Crystal & Space group & Case & Method & DOS near EF (about ±0.4 eV) [states/eV per atom] \\
\hline
Ga₅IrZr₃ & P31m, No. 157 & tin on the gallium site (12-fold site), 1 in 15 & rev-vdW-DF2 & 0.481 \\
Ti₂Te & I4/mmm, No. 139 & zirconium on the titanium site, 1 in 18 & DFT (PBEsol) & 0.889 \\
Cd₈Mg & I4/mmm, No. 139 & - & DFT (PBEsol) & 0.352 \\
Y5Ge3 & P63/mcm & Pt substituting for Ge, 1 in 12 & vdW-DF2 & 0.703 \\